Calculated properties

crystal	space group	system	theory	result
indium(II) sulfide	-	nanosheet, ε_biax = +1.5% in plane	PBE	E_strain 3.052 meV per atom; average in-plane stress (tensile positive) 1.053 N/m
HfGeTe₄	Cmc2₁	+0.75% isotropic strain within the (010) plane	rev-vdW-DF2	E_strain 0.757 meV per atom; average in-plane stress (σxx + σyy)/2 (tensile > 0) 0.570 GPa
ZnCdS₂	P3m1	-4.5% isotropic strain within the (0001) plane	PET-OMat-S (machine-learned potential)	E_strain 32.91 meV per atom; average in-plane stress (σxx + σyy)/2 (tensile > 0) -5.314 GPa
GaAl3N4	Pm	+1.5% biaxial strain in the (001) plane	PBEsol	E_strain 5.810 meV per atom; average in-plane stress (σxx + σyy)/2 (tensile > 0) 5.815 GPa
Al₂PAs	P-4m2	+4.5% [100]/[001] shear strain	PBE	E_strain 7.794 meV per atom; σ_shear 2.503 GPa
CuPt-type Ga₂AsSb	-	uniaxially strained by -1.5% along [0001]	r2SCAN	E_strain 2.238 meV per atom; longitudinal stress in uniaxial tension (+) or compression (−) -1.826 GPa
CdZnTe2	P3m1	-0.8% biaxial strain in the (0001) plane	PBE	E_strain 1.016 meV per atom; average in-plane stress (σxx + σyy)/2 (tensile > 0) -0.616 GPa
Co₂Mn₃O₅	R-3m	(11-20) biaxial strain, ε∥ = -2.25%, ε⊥ = 0	rigid-ion Morse (force field)	E_strain 11.64 meV per atom; average in-plane stress (σxx + σyy)/2 (tensile > 0) -8.456 GPa
TiSnBa₂O₆	P4/mmm	+1% isotropic strain within the (110) plane	PBE	E_strain 2.449 meV per atom; average in-plane stress (σxx + σyy)/2 (tensile > 0) 3.007 GPa
L10 AgAu	P4/mmm	+2% uniaxial strain along [100]	PET-OMat-S (machine-learned potential)	E_strain 1.100 meV per atom; longitudinal stress in uniaxial tension (+) or compression (−) 0.910 GPa
YSi2TaO8	I-4m2	+4.5% shear strain between [001] and [110]	SevenNet-0 (machine-learned potential)	E_strain 5.371 meV per atom; σ_shear 3.378 GPa
MoWS₂Te₂	-	nanosheet, ε_biax = +2.4% in plane	rev-vdW-DF2	E_strain 14.52 meV per atom; average in-plane stress (tensile positive) 2.825 N/m